Calculated properties

When YSeS in P4/nmm, no. 129 is calculated with r2SCAN meta-GGA, the lowest of the three principal plasma energies is 0.95 eV, the planar-surface αs is 42 %, the plasmonic figure of merit −ε′/ε″ at 633 nm is 1.01, the optical reflectivity at a wavelength of 633 nm is 66 % and the T_vis (daylight, 10 nm thick film) is 86 %.
We ran AMSET (r²SCAN's bands fitted to HSE06's, with spin-orbit coupling) on BeICl in Immm, no. 71 (temperature: 300, bands: hse06, carriers: holes, doping: 19) and found that its POP share of the total hole scattering rate at room temperature (pure crystal) is 50 %, its polar optical phonon scattering rate of holes in the pure crystal at room temperature is 47.0 per ps and its Seebeck coefficient calculated with AMSET at room temperature and a hole concentration of 10¹⁹ cm⁻³ is 366 μV/K.